Computed values

Calculations on the transition state of the gas-phase reaction Hf(MeCp)2(CH3)2 + cyclo[OSiH2OSiH2] → Hf(OSiH2OSiH2(cyclo[C(CH3)CHCHCHCH]))(MeCp)(CH3)2 (singlet path; second reactant: a molecular model of a siloxane ring of two Si; surface modeled: silica) with ωB97X-D3(BJ) yield a breaking Hf–C bond length of 2.57 Å, a Hf–C Mayer BO (bond being broken) of 0.65, a breaking Si–O bond length of 1.90 Å, a Si–O Mayer BO (bond being broken) of 0.57, a Hf-O distance (forming bond) of 2.12 Å and a Mayer bond order (MBO) of the Hf–O bond being formed of 0.53. With ωB97X-D3(BJ), we obtain for the product complex of the gas-phase reaction Hf(MeCp)2(CH3)2 + SiH(NH2)3 → HfH(MeCp)2(CH3) + Si(CH3)(NH2)3 (singlet; second reactant: a molecular model of a hydride on nitride; surface modeled: silicon nitride) a length of the Hf–C bond that is cleaved in the reaction of 4.29 Å, a Mayer bond order of the reaction's scissile Hf–C bond of 0.00, a length of the Si–H bond that is cleaved in the reaction of 2.74 Å, a Mayer bond order of the reaction's scissile Si–H bond of 0.05, a Hf–H separation for the bond created by the reaction of 1.87 Å and a hafnium-hydrogen bond order from Mayer analysis for the bond that the reaction forms of 0.90.